[MACE-MPA-0 (machine-learned potential)] AuK₅P₂ [#166]: polycrystalline shear modulus in the Voigt-Reuss-Hill approximation = 8.43 GPa, modulus of elasticity (Hill average) = 22.36 GPa, elastic constant C11 = 37.40 GPa, elastic constant C12 = 18.32 GPa, elastic constant C13 = 8.18 GPa, elastic constant C33 = 48.49 GPa
[MACE-MPA-0 (machine-learned potential)] Ru2NiSi2 [I4mm]: polycrystalline shear modulus in the Voigt-Reuss-Hill approximation = 97.50 GPa, modulus of elasticity (Hill average) = 258.9 GPa, elastic constant C11 = 387.5 GPa, elastic constant C12 = 183.6 GPa, elastic constant C13 = 185.3 GPa, elastic constant C33 = 371.5 GPa
[r2SCAN] PtTe₂ [#205]: polycrystalline shear modulus in the Voigt-Reuss-Hill approximation = 28.89 GPa, modulus of elasticity (Hill average) = 79.03 GPa, elastic constant C11 = 138.4 GPa, elastic constant C12 = 80.36 GPa, elastic constant C44 = 28.79 GPa, ν_VRH = 0.368
[SevenNet-l3i5 (machine-learned potential)] ordered Fe₂CoSi₀.₂₅Ge₀.₇₅ [#215]: polycrystalline shear modulus in the Voigt-Reuss-Hill approximation = 36.63 GPa, modulus of elasticity (Hill average) = 102.6 GPa, elastic constant C11 = 183.0 GPa, elastic constant C12 = 166.5 GPa, elastic constant C44 = 86.52 GPa, ν_VRH = 0.401
[MEAM (force field)] Ni₃Co [#139]: polycrystalline shear modulus in the Voigt-Reuss-Hill approximation = 93.95 GPa, modulus of elasticity (Hill average) = 242.9 GPa, elastic constant C11 = 272.9 GPa, elastic constant C12 = 156.9 GPa, elastic constant C13 = 156.3 GPa, elastic constant C33 = 272.6 GPa
[PET-OMat-S (machine-learned potential)] CuAu₅Ag₄ [#10]: polycrystalline shear modulus in the Voigt-Reuss-Hill approximation = 21.19 GPa, modulus of elasticity (Hill average) = 59.82 GPa, ν_VRH = 0.411, polycrystalline longitudinal sound velocity = 3.145 km/s, transverse wave speed cT in a polycrystalline solid = 1.221 km/s, elastic-constant Debye temperature TD = 159.4 K
[PET-OMat-S (machine-learned potential)] Cd₅CaSe₆ [#12]: polycrystalline shear modulus in the Voigt-Reuss-Hill approximation = 27.08 GPa, modulus of elasticity (Hill average) = 69.41 GPa, ν_VRH = 0.281, polycrystalline longitudinal sound velocity = 3.809 km/s, transverse wave speed cT in a polycrystalline solid = 2.100 km/s, elastic-constant Debye temperature TD = 240.7 K
[PET-OMat-S (machine-learned potential)] V2MnAl [P42/mmc]: polycrystalline shear modulus in the Voigt-Reuss-Hill approximation = 69.38 GPa, modulus of elasticity (Hill average) = 181.9 GPa, elastic constant C11 = 250.4 GPa, elastic constant C12 = 122.5 GPa, elastic constant C13 = 95.38 GPa, elastic constant C33 = 319.9 GPa
[MACE-MPA-0 (machine-learned potential)] TaLu₆O₁₂ [#148]: polycrystalline shear modulus in the Voigt-Reuss-Hill approximation = 69.42 GPa, modulus of elasticity (Hill average) = 181.3 GPa, elastic constant C11 = 242.9 GPa, elastic constant C12 = 114.5 GPa, elastic constant C13 = 99.93 GPa, elastic constant C33 = 288.5 GPa
[MACE-MPA-0+D3(BJ) (machine-learned potential)] NiSrSeO₆ [#149], at the lattice parameters of SrNiTeO₆: polycrystalline shear modulus in the Voigt-Reuss-Hill approximation = 18.26 GPa, modulus of elasticity (Hill average) = 34.73 GPa, elastic constant C11 = 54.04 GPa, elastic constant C12 = -46.40 GPa, elastic constant C13 = 18.52 GPa, elastic constant C33 = 96.59 GPa
[PBEsol] Sn3GeSe4 [R3m]: polycrystalline shear modulus in the Voigt-Reuss-Hill approximation = 24.64 GPa, modulus of elasticity (Hill average) = 62.90 GPa, elastic constant C11 = 81.83 GPa, elastic constant C12 = 24.32 GPa, elastic constant C13 = 37.95 GPa, elastic constant C33 = 59.03 GPa
[PET-OMAD-S (machine-learned potential)] Sn₄Au₃ [#12]: polycrystalline shear modulus in the Voigt-Reuss-Hill approximation = 14.38 GPa, modulus of elasticity (Hill average) = 40.69 GPa, ν_VRH = 0.414, polycrystalline longitudinal sound velocity = 3.022 km/s, transverse wave speed cT in a polycrystalline solid = 1.155 km/s, elastic-constant Debye temperature TD = 136.3 K
[r2SCAN] AuS [P21/c]: polycrystalline shear modulus in the Voigt-Reuss-Hill approximation = 21.31 GPa, modulus of elasticity (Hill average) = 56.35 GPa, ν_VRH = 0.322, polycrystalline longitudinal sound velocity = 2.982 km/s, transverse wave speed cT in a polycrystalline solid = 1.528 km/s, elastic-constant Debye temperature TD = 185.2 K
[MACE-MPA-0 (machine-learned potential)] ZnCo₃Fe₂ [#164]: polycrystalline shear modulus in the Voigt-Reuss-Hill approximation = 86.65 GPa, modulus of elasticity (Hill average) = 226.7 GPa, elastic constant C11 = 343.4 GPa, elastic constant C12 = 141.2 GPa, elastic constant C13 = 109.6 GPa, elastic constant C33 = 367.5 GPa
[SevenNet-l3i5 (machine-learned potential)] CuZrMg₂ [#63]: polycrystalline shear modulus in the Voigt-Reuss-Hill approximation = 20.06 GPa, modulus of elasticity (Hill average) = 54.74 GPa, structural energy difference relative to the I4/mmm form = 53.24 meV atom⁻¹, ν_VRH = 0.365, polycrystalline longitudinal sound velocity = 4.631 km/s, transverse wave speed cT in a polycrystalline solid = 2.138 km/s
[MACE-MPA-0 (machine-learned potential)] ZnYAsO [#129]: polycrystalline shear modulus in the Voigt-Reuss-Hill approximation = 37.40 GPa, modulus of elasticity (Hill average) = 98.53 GPa, elastic constant C11 = 170.2 GPa, elastic constant C12 = 48.86 GPa, elastic constant C13 = 56.34 GPa, elastic constant C33 = 146.5 GPa